Calculations on Cs₂NaCoF₆ (#12) with r2SCAN+U yield an rms displacement of Cs along the a axis at 298 K of 0.123 Å, a b-axis RMS displacement of Cs at 298 K of 0.125 Å, a root mean square atomic displacement (Cs, ∥ c, 298 K) of 0.135 Å, an rms displacement of Na along the a axis at 298 K of 0.117 Å, a b-axis RMS displacement of Na at 298 K of 0.127 Å and a root mean square atomic displacement (Na, ∥ c, 298 K) of 0.112 Å. Calculations on MgGeTeO6 (P-31c) with r²SCAN yield a root mean square atomic displacement (O, ∥ c, 298 K) of 0.073 Å and an rms vibrational amplitude of oxygen in a direction perpendicular to c at 298 K of 0.069 Å.